compound, system, functional, remark, share of the named motion in the band [%]
(101) surface of α-cristobalite SiO₂ with 4.9 Q³ silanols/nm², "band of the skeletal bend at C bonded to three C and N (mixed with the skeletal bend at Mo bonded to three N and O; rock of CH3 bonded to C; the 3rd highest in wavenumber of 3 such; 4 modes per cell) at the reacting site after the step O-H* + Mo(NtBu)2(NMe2)2 → O-Mo(NtBu)2(NMe2)* + HNMe2, 1.6 nm² cell", r2SCAN+rVV10, "the product may have lower forms; less sure, as it couples to atoms that were held", 45